free-standing HfO2 slab (parent phase: antipolar orthorhombic Pbca, orientation: (211), cation layers: 5), indexing cell 10.0 Å × 5.2 Å × 5.0 Å, H2O uptake of 4 per 89 Å² per side
functional: r2SCAN+rVV10
remark: the same calculation in HSE06 missed its lab check; sensitive to the arrangement of H; the k-mesh can miss a band edge
ionization energy from the bulk VBM at the surface with the higher vacuum level: 6.77 eV
ionisation potential from the bulk valence band maximum at the lower-vacuum-level face: 6.56 eV

substrate-free Hf0.5Zr0.5O2 film 6 cation layers thick, cut parallel to the (010) plane of the monoclinic P21/c crystal, Hf planes alternating with Zr planes, NH3 coverage: 1 per 27 Å² cell on each face
functional: r2SCAN+rVV10
remark: not checked against measurements; sensitive to the arrangement of H; the k-mesh can miss a band edge
IP (surface with the higher vacuum level): 6.25 eV
surface ionization potential on the side where the vacuum level lies lower: 6.21 eV
electron affinity of the surface with the higher vacuum level: 2.24 eV
electron affinity of the surface with the lower vacuum level: 2.20 eV
theoretical energy gap (counting any surface states): 4.01 eV

freestanding (101)-oriented ZrO2 thin film 8 cation layers thick, cut from the ferroelectric orthorhombic Pca2_1 phase, 37 Å² surface cell, each face with 1 O replaced at 2 Cl per O, polar along [001], faces identified by polarization as cut
functional: one-shot HSE06 on r2SCAN+rVV10 orbitals and geometries
remark: not checked against measurements; the film left that phase as it relaxed, and what it became depends on the search; the k-mesh can miss a band edge
ionization energy (IE) of the surface toward which the polarization points: 9.01 eV
ionization potential of the negatively polarized surface: 9.01 eV
electron affinity (EA) on the face with positive polarisation charge: 3.93 eV
EA (negative polar face): 3.93 eV
theoretical energy gap (counting any surface states): 5.08 eV